Simulation summary

Ag6Ba2La, (10-10)-oriented film, approximately 7 Å in thickness, {11-20}-oriented in the parent hexagonal frame, mercury in place of the outermost silver / HISS (remark: doubtful) / density of states within about 0.2 eV of the Fermi level 0.655 states/eV per atom
Cu4Ni2Sc in I4/mmm, (1 0 1) facet, 7.4 Å thick film / PBEsol / density of states within about 0.2 eV of the Fermi level 0.683 states/eV per atom
Co5Ga4Al in P4/mmm, (101) surface, 11.1 Å film / r2SCAN (remark: doubtful) / density of states within about 0.2 eV of the Fermi level 0.388 states/eV per atom / spin polarisation near the Fermi level 14.68 % / largest spin moment on one atom 1.871 μB
PdPtSc2 in Fm-3m, (1 1 0) facet, 9.2 Å thick film / PBEsol (remark: doubtful) / density of states within about 0.2 eV of the Fermi level 0.595 states/eV per atom
Al2NbRh in P4/mmm, (1 1 0) facet, 6.2 Å thick film / PBEsol / density of states within about 0.2 eV of the Fermi level 0.822 states/eV per atom
Ru2CuAl3 in P4/nmm, (100) surface, 8.5 Å film / r²SCAN+SOC / density of states within about 0.2 eV of the Fermi level 0.466 states/eV per atom
Ir2Rh in I4/mmm / LDA / density of states within about 0.2 eV of the Fermi level 0.956 states/eV per atom / mean Fermi velocity 6.442 10⁵ m/s
Cu4Ni2Y in I4/mmm, (1 0 1) facet, 3.8 Å thick film / mBEEF / density of states within about 0.2 eV of the Fermi level 0.472 states/eV per atom
Au3Cu in P63/mmc, (0001) facet, 11.7 Å thick film / PBEsol (remark: doubtful) / density of states within about 0.2 eV of the Fermi level 0.321 states/eV per atom
NbW3Mo2 in P4/mmm, (101) surface, 12.0 Å film / SG4 / density of states within about 0.2 eV of the Fermi level 0.655 states/eV per atom
Br6Li2Ru in P-31m, two-dimensional (2D) nanosheet, 1 layer thick / r²SCAN+D3(BJ) (remark: doubtful: the run may have ended in a false, metastable or unconverged electronic or spin state) / density of states within about 0.2 eV of the Fermi level 0.496 states/eV per atom
Fe2Ir3 in R-3m, (10-11) facet, 9.2 Å thick film / r2SCAN / density of states within about 0.2 eV of the Fermi level 0.991 states/eV per atom / spin polarisation near the Fermi level -15.67 % / largest spin moment on one atom 3.284 μB